Simulation summary

PBEsol predicts that a (101) film of BaMg (about 12 Å thick, with Sr for the outermost Ba) has an average distance from each atom to its closest neighbor of 3.498 Å, a thickness d from the bottommost to the topmost atom of 8.973 Å and a nearest-neighbour distance from a substitution site to the rest of the slab of 3.476 Å.

r2SCAN gives the ZrCu<sub>2</sub>Si<sub>2</sub>(100) surface in I4/mmm (film 7.4 angstroms in thickness) an average distance from each atom to its closest neighbor of 2.403 Å, a separation of the film's two opposite outermost atomic planes of 5.961 Å and a minimum atomic pair distance r<sub>min</sub> of 2.298 Å.